Computed values

When LuB3C (space group P4/mbm) is calculated with DFT (r2SCAN), the transport spin polarisation P_t (negative for minority spin) is 0.00 %, the lowest Drude plasma frequency in any crystal direction is 3.92 eV, the max. eigenvalue of the ω_p tensor is 7.46 eV, the ρ × λ is 14.4 10⁻¹⁶ Ω m², the resistivity–mean free path product along the most favorable axis is 7.6 10⁻¹⁶ Ω m² and the resistivity–mean free path product along the least favorable axis is 25.8 10⁻¹⁶ Ω m².
We ran r²SCAN+rVV10 on Ge4O3F9 (space group R3) and found that its transport spin polarisation P_t (negative for minority spin) is -56 %, its square root of the Fermi-surface average of v_F² is 1.50 10⁵ m/s, its lowest Drude plasma frequency in any crystal direction is 0.28 eV, its a-axis plasma frequency is 0.28 eV, its ħω_p,b is 0.28 eV and its ħω_p,c is 0.28 eV.
When Pt2GaSn (space group P6_3/mmc) is calculated with DFT (r2SCAN), the transport spin polarisation P_t (negative for minority spin) is 0.00 %, the lowest Drude plasma frequency in any crystal direction is 4.46 eV, the max. eigenvalue of the ω_p tensor is 6.41 eV, the ρ × λ is 13.5 10⁻¹⁶ Ω m², the resistivity–mean free path product along the most favorable axis is 11.5 10⁻¹⁶ Ω m² and the resistivity–mean free path product along the least favorable axis is 20.8 10⁻¹⁶ Ω m².
When LaYTe4S2 (space group Amm2) is calculated with r²SCAN+rVV10, the transport spin polarisation P_t (negative for minority spin) is 0.00 %, the square root of the Fermi-surface average of v_F² is 17.16 10⁵ m/s, the lowest Drude plasma frequency in any crystal direction is 0.27 eV, the ρ × λ is 19.3 10⁻¹⁶ Ω m², the resistivity–mean free path product along the most favorable axis is 12.4 10⁻¹⁶ Ω m² and the max. eigenvalue of the ω_p tensor is 8.25 eV.